Computed values

| Compound | Space group | Method | Remark | Mean Fermi velocity [10⁵ m/s] |
|---|---|---|---|---|
| Sn2AsS | R-3m | BEEF-vdW | doubtful | 6.073 |
| Hf2MnRh | P4/mmm | rSCAN | doubtful | 3.210 |